Computed values

Mo₂Ta₂S₅Te₃ (P3m1) was studied in SOGGA (remark: doubtful: it includes the strain energy of another functional's geometry), where its enthalpy of formation equals -0.74 eV atom⁻¹. ScHfAs (P4/nmm) was studied in PET-OMAD-S (machine-learned potential), where its compression modulus equals 100 GPa. Ti₄CoCu₈Al₃ (P4/mmm) was studied in MS-B86bl, where its electronic DOS in a window of about ±0.4 eV centered on the Fermi energy equals 0.559 states/eV per atom, its spin polarization near E_F equals 5.56 % and its max. atomic spin moment m_s equals 1.715 μ_B. Hf₂S (P6₃/mmc) was studied in SOGGA (remark: doubtful), where its electronic DOS in a window of about ±0.2 eV centered on the Fermi energy equals 0.443 states/eV per atom. Rb2UBr6 (Fm-3m) (+4.5% biaxial strain in the (001) plane, other dimensions held) was studied in r2SCAN, where its max. atomic spin moment m_s equals 2.138 μ_B, its strain energy per atom equals 9.705 meV/atom and its average in-plane stress (tensile positive) equals 0.848 GPa. Within PBEsol, TiAlO₃ (R3̄) (+1.5% (0001) biaxial strain, out-of-plane dimension fixed) is found to have a magnetic moment per atom of 0.20 μB/atom. HfFe₄Cu (F4̄3m) was studied in LDA, where its enthalpy of formation equals -0.18 eV atom⁻¹. Within PBEsol, SiC₂N₄ (Pn3̄m) is found to have an elastic modulus C11 of 105.3 GPa, an elastic modulus C12 of 108.3 GPa and an elastic modulus C44 of -4.90 GPa. Within PBEsol+DMFT, Ti₄Mn₃Pd (P4/mmm) (-0.8% strain applied along the [110] axis) is found to have a largest long-lived d-shell local moment in the paramagnetic state of 0.650 μ_B, a largest instantaneous d-shell magnetic moment of 2.079 μ_B and a quasiparticle mass enhancement of 1.447. Within PET-OMat-S (machine-learned potential), Pu2Rh2In (P4/mbm) is found to have an elastic modulus C44 of 29.83 GPa, a Voigt-Reuss-Hill Poisson ratio ν_VRH of 0.372, a longitudinal wave velocity of the polycrystalline aggregate of 3.257 km/s, a transverse sound velocity v_t of the polycrystalline aggregate of 1.472 km/s and a Debye temperature from elastic wave velocities of 179.0 K. Cd₄S₃Se (Pc) was studied in r2SCAN0, where its calculated E_g equals 2.90 eV. BiSbCrO5 (P-1) was studied in r2SCAN, where its max. atomic spin moment m_s equals 2.850 μ_B. LiSr₂AuO₄ (P4/mmm) (biaxial ε_∥ = +1%, (001) plane) was studied in WC, where its direction-averaged hole mass m_h (harmonic mean) equals 1.311 m₀. V₁₀Os (C2/m) was studied in r2SCAN, where its calculated E_g equals 0.00 eV. Within PBEsol+DMFT, FeCoPt₂ (P4/mmm) is found to have a calculated E_g of 0.00 eV. Ba2CdN2 (I4/mmm) (-0.5% uniaxial strain along [110]) was studied in MACE-MPA-0 (machine-learned potential), where its strain energy per atom equals 0.089 meV/atom and its uniaxial stress σ (positive in tension) equals -0.236 GPa. Within AM05, MgInCl₅ (Immm) (remark: doubtful: it includes the strain energy of another functional's geometry) is found to have an enthalpy of formation of -1.21 eV atom⁻¹. Sr2CuFeO3Se (P4/nmm) (on the lattice of Ca2CuFeO3Se) was studied in r2SCAN, where its magnetic moment per atom equals 0.58 μB/atom. CoMn₃ (P4/nmm) was studied in PET-OMat-S (machine-learned potential), where its Voigt–Reuss–Hill shear modulus equals 101.1 GPa, its VRH Young's modulus equals 239.9 GPa, its elastic modulus C11 equals 312.5 GPa, its elastic modulus C12 equals -20.19 GPa, its elastic modulus C13 equals 91.60 GPa and its elastic modulus C33 equals 195.9 GPa. zinc-blende IrN was studied in rSCAN, where its average volume per atom equals 12.2 Å3/atom. Within SCAN+rVV10, Ta11Cr (Cmmm) (+2.4% biaxial strain in the (001) plane, other dimensions held) is found to have a calculated E_g of 0.00 eV. La3Ag2NiGa2Sn (Cm) was studied in HSE06, where its electronic DOS in a window of about ±0.4 eV centered on the Fermi energy equals 0.520 states/eV per atom. ZrSiS (P4/nmm) was studied in PET-OMat-S+D3(BJ) (machine-learned potential), where its lowest ω_opt(Γ) (< 0 if imaginary) equals 140.1 cm⁻¹. BaPb₂Te₃ (P3̄m1) (+1% (0001) biaxial strain, out-of-plane dimension fixed) was studied in r2SCAN, where its calculated E_g equals 1.60 eV. YSi2 (P6/mmm) (+2% uniaxial strain along [0001], other dimensions held) was studied in TPSS, where its electronic DOS in a window of about ±0.2 eV centered on the Fermi energy equals 0.570 states/eV per atom and its mean Fermi velocity ⟨v_F⟩ equals 7.162 10⁵ m/s. Pb₂ZnWO₆ (Fm3̄m) was studied in CHGNet 0.3.0 (machine-learned potential), where its lowest ω_opt(Γ) (< 0 if imaginary) equals -165.4 cm⁻¹. BaCd2Pd (Cmcm) was studied in r2SCAN, where its mass per unit volume equals 7.378 g/cc, its average nearest-neighbor distance equals 2.912 Å, its length of lattice vector a equals 4.524 Å, its lattice parameter b equals 11.29 Å, its c lattice constant equals 8.261 Å and its average nearest-neighbor distance at the 6-coordinate Cd site equals 3.010 Å. Within PET-OMat-S (machine-learned potential), MnFe3Sn4 (R3) is found to have an average volume per atom of 16.8 Å3/atom. Within PBEsol, LaMn₂Si₂C (P4/mmm) (↑↓↑↓ spin stacking of (100) planes) is found to have an average volume per atom of 13.6 Å3/atom. Within HSE06+D3, CO2 (R-3m) (at 1.5 GPa) (remark: doubtful: two programs disagree under rVV10) is found to have a c lattice constant of 5.246 Å and a dilatation ΔV/V of -13.51 %. CeNF (R3̄m) (using the ThNF cell parameters) was studied in TASK, where its calculated E_g equals 1.38 eV. Within CHGNet 0.3.0+D3(BJ) (machine-learned potential), In5Ga3As5Sb3 (R3m) (+1.2% biaxial strain in the (0001) plane) (remark: doubtful: it relaxed to a cell whose proportions differ from the given one's by over 8%) is found to have an average volume per atom of 28.1 Å3/atom.